Computed values

Calculations on C interstitial at the asymmetric Σ23 (5 -14 3)/(-5 -13 6) grain boundary in bcc Mo (40.5° misorientation) (number 2 of 82 candidate sites, most stable first, ranked by a machine-learned force field, solute areal density 0.66 nm⁻²) with LAK + Landauer transport (remark: the same calculation in r2SCAN missed its lab check on pure metals' clean boundaries) yield an impurity-induced excess boundary resistance (resistance × area) of 0.080 fΩ m², a specific resistance of 1.06 fΩ m², an average probability that an electron coming from the (5 -14 3) grain is reflected of 55.7 %, an average probability that an electron coming from the (-5 -13 6) grain is reflected of 54.9 % and a Landauer conductance per unit cross-sectional area of 0.5240 ×10¹⁵ S/m².
With PBEsol + Landauer transport, we obtain for O in the Σ = 5 (310) symmetric tilt boundary of fcc Ir, tilt axis [001] (interstitial solute, areal density 1.07 nm⁻²) (remark: the same calculation in r2SCAN missed its lab check on pure metals' clean boundaries; may not be converged) an impurity-induced excess boundary resistance (resistance × area) of -0.058 fΩ m², a specific resistance of 0.726 fΩ m², an electron reflection coefficient R (mean) of 59.9 % and a Landauer conductance per unit cross-sectional area of 0.8252 ×10¹⁵ S/m².
With PBEsol + Landauer transport, we obtain for Sc substituting for Al at the asymmetric 35.4° grain boundary (1 -4 1)/(-11 -4 5) (Σ27) in L12 Al3Sc (1.88 antisites per square nanometer, most stable of the structures examined) (remark: the same calculation in r2SCAN missed its lab check on pure metals' clean boundaries; includes any change in the boundary's own structure) an impurity-induced excess boundary resistance (resistance × area) of 0.113 fΩ m².
With r2SCAN + Landauer transport, we obtain for Ti solute at the fcc Cu Σ7 (321)[-111] STGB (occupying Cu lattice sites, 4.18 solutes per nm²) (remark: this method missed its lab check on pure metals' clean boundaries; the solute changed the boundary's structure; may not be converged) an impurity-induced excess boundary resistance (resistance × area) of 0.384 fΩ m², a specific resistance of 0.541 fΩ m², an electron reflection coefficient R (mean) of 38.2 % and a Landauer conductance per unit cross-sectional area of 0.7066 ×10¹⁵ S/m².